Computed values

| formula | space group | case | functional | result |
|---|---|---|---|---|
| monoclinic silver mercury indium sulfide AgHg<sub>2</sub>InS<sub>4</sub> | No. 8 | Sr on the In site | the study of a defect (r²SCAN+rVV10, against HSE06's band edges) | defect formation energy at mid-gap under the most favorable growth conditions 1.06 eV |
| alacranite (As<sub>8</sub>S<sub>9</sub>) | No. 13 | Sn on the As site | the study of a defect (r²SCAN+rVV10, against HSE06's band edges) | defect formation energy at mid-gap under the most favorable growth conditions 1.27 eV |
| hexagonal Ba<sub>3</sub>Te<sub>2</sub>O<sub>9</sub> | No. 194 | Na on the Ba site | the study of a defect (r²SCAN, against HSE06's band edges, with one trapped carrier's self-interaction removed) | defect formation energy at mid-gap under the most favorable growth conditions 1.42 eV; formation energy of the defect on its preferred site (Fermi level at midgap, most favourable chemical potentials) 1.42 eV |
| wurtzite GaN | - | Mg on the Ga site | the study of a defect (r²SCAN, against HSE06's band edges) | defect formation energy at mid-gap under the most favorable growth conditions 0.82 eV |
| In3GaSb4 | P-43m | interstitial Al | the study of a defect (r²SCAN+rVV10, against HSE06's band edges) | defect formation energy at mid-gap under the most favorable growth conditions 1.86 eV; midgap interstitial formation energy E<sub>form</sub> relative to the elemental phase 1.78 eV |
| tetragonal SnGe<sub>2</sub>Si | No. 122 | O at an interstitial site | the study of a defect (r²SCAN, against HSE06's band edges) | defect formation energy at mid-gap under the most favorable growth conditions 2.15 eV; midgap interstitial formation energy E<sub>form</sub> relative to the elemental phase -2.38 eV |
| tetragonal URb2S4 | I4/mmm | Ag interstitial (Ag_i) | the study of a defect (r²SCAN+rVV10, against HSE06's band edges) | defect formation energy at mid-gap under the most favorable growth conditions 0.33 eV; midgap interstitial formation energy E<sub>form</sub> relative to the elemental phase 0.10 eV |
| cubic Ag<sub>3</sub>Ge<sub>5</sub>P<sub>6</sub> | No. 217 | Al at an interstitial site | the study of a defect (r²SCAN, against HSE06's band edges) | defect formation energy at mid-gap under the most favorable growth conditions 3.14 eV; midgap interstitial formation energy E<sub>form</sub> relative to the elemental phase 1.77 eV |